formula & case & theory & remark & result \\
\hline
porous carbon-doped oxide (SiCOH) with a methyl-to-silicon ratio of 2:3 (Si₂₇C₁₈O₄₅H₅₄ supercell) & reaction Si-CH3 + H2S → Si-SH + CH4 of one molecule with one Si-CH3 bond, at one 1.84 Å bond picked as typical, with the attacked Si bonded to O at 1.62, O at 1.62, O at 1.64 and C at 1.84 Å, and the leaving C to H at 1.09, H at 1.09, H at 1.09 and Si at 1.84 Å at angles of 111°, 111° and 111° to the bond & PBE0-D3(BJ) on r²SCAN+rVV10 geometries & the glass is a bond-switching model & computed E_LUMO − E_HOMO at Γ for the starting cell without the molecule 7.77 eV; computed supercell band gap at Γ with the unreacted molecule nearby 6.43 eV; computed HOMO–LUMO gap of the transition-state cell at Γ 5.75 eV; computed Γ-point band gap of the product supercell 6.62 eV \\
BH₃* → BH₂* + H* on Rh(211) precovered with 10.3 B/nm² & 1.07 nm² cell & optB88-vdW//rev-vdW-DF2 & the same calculation in rev-vdW-DF2 missed its lab check on clean surfaces' barriers & forward activation barrier from the adsorbed reactant 0.33 eV; reverse activation barrier from the separately adsorbed products 0.72 eV; apparent activation barrier, referenced to the gas-phase reactant -2.07 eV; coverage-induced shift of the transition-state energy from its clean-surface value, both relative to the gas phase 0.26 eV \\